First-principles data

crystal  space group  system  method  remark  result
HfMnAuRh  F-43m, #216  on the lattice of HfMnRuRh  PET-OMat-S (machine-learned potential)  without LO-TO splitting  highest zone-center phonon 202 cm-1
Ti$_{6}$Ru$_{2}$Zn$_{3}$Cd  I4mm, #107  -  DFT (r2SCAN)  -  density of states within about 0.4 eV of the Fermi level 0.634 states/eV per atom; shear modulus (Hill average) 68.36 GPa; Young's modulus (Hill average) 177.3 GPa; highest zone-centre vibration of the computed cell 305.8 cm⁻¹; energy of mixing from Ti3RuZn2 and Ti3RuCd2 in the P4/mmm structure 22.94 meV/atom; Poisson's ratio (Hill average) 0.297